Simulation summary

- OH-terminated α-cristobalite SiO2(101) with 4.9 single Si-OH groups per nm², band of the C-H stretch of CH3 bonded to N (the higher in wavenumber of 2 such; 4 modes per cell) at the reacting site after the step O-SiMe3* + Sn(NMe2)4 → O-Sn(NMe2)3* + SiMe3(NMe2) (earlier: SiMe3(NMe2) binds at O-H and loses NMe2 as HNMe2), cell area 1.6 nm²: GGA-PBEsol (remark: not checked against measurements; the product may have lower forms; rough, from few k-points) IR band intensity per simulation cell (sum over both field directions parallel to the surface) 92 km/mol
- a-InGaZnO4 terminated by OH at an areal density of 6.9 nm⁻², band of the bend of OH bonded to Ga (the higher in wavenumber of 2 such; one mode per cell) at the reacting site before the step O-H* + SiMe3(NMe2) → O-SiMe3* + HNMe2, cell area 1.2 nm²: GGA-PBEsol (remark: not checked against measurements; one small patch, and a learned potential made the glass) surface-normal component of the infrared intensity per cell 21 km/mol
- (-111) facet of monoclinic HfO2 hydroxylated to 2.3 terminal and 2.3 bridging OH sites per nm², band of the twist of CH2 bonded to C and Si (mixed with the rock of CH3 bonded to C; the higher in wavenumber of 2 such; one mode per cell) at the reacting site after the step O-H* + Si(nPr)Cl3 → O-Si(nPr)Cl2* + HCl, cell area 1.3 nm²: rev-vdW-DF2 (remark: not checked against measurements; the product may have lower forms) surface-normal component of the infrared intensity per cell 0.0 km/mol
- adsorbate-free Ru(0001), band of the umbrella of CH3 bonded to three Ru (one mode per cell) at the reacting site before the step Me* → CH2* + H* (earlier: Me is adsorbed alone), cell area 1.0 nm²: r2SCAN+rVV10 (remark: not checked against measurements) surface-normal component of the infrared intensity per cell 19 km/mol
- β-Si3N4(0001) with 6.0 NH2/nm² and 6.0 NH/nm², band of the antisymmetric B-H stretch of BH2 bonded to B and N (2 modes per cell) at the reacting site after the step N-H* + B2H6 → N-B2H5* + H2, cell area 1.5 nm²: r2SCAN+rVV10 (remark: not checked against measurements; the product may have lower forms) surface-normal component of the infrared intensity per cell 1.9 km/mol
- p(2×2) buckled-dimer reconstruction of clean Si(100), band of the rock of CH3 bonded to Si (mixed with the antisymmetric Si-C stretch of CH3 bonded to Si; the 3rd highest in wavenumber of 3 such; 2 modes per cell) at the reacting site after the step SiMe3Cl → SiMe3* + Cl*, cell area 1.2 nm²: rev-vdW-DF2 (remark: not checked against measurements; the product may have lower forms) surface-normal component of the infrared intensity per cell 0.0 km/mol
- hydroxyl-covered (0001) face of alpha-Al2O3 with 15.3 bridged OH groups/nm², band of the bend of OH bonded to two Al (the 2nd highest in wavenumber of 3 such; 3 modes per cell) at the reacting site after the step Ru(chd)(CO)3 → Ru(chd)(CO)2* + CO (chd = 1,3-cyclohexadiene), cell area 1.4 nm²: GGA-PBEsol (remark: not checked against measurements; the product may have lower forms; less sure, as it couples to atoms that were held) surface-normal component of the infrared intensity per cell 33 km/mol
- adsorbate-free Rh(111), band of the rock of CH3 bonded to N (the 2nd highest in wavenumber of 3 such; one mode per cell) at the reacting site before the step NMe2* + H* → HNMe2 (earlier: HNMe2 dissociates at a bond to H), cell area 1.0 nm²: GGA-PBEsol (remark: not checked against measurements) surface-normal component of the infrared intensity per cell 0.0 km/mol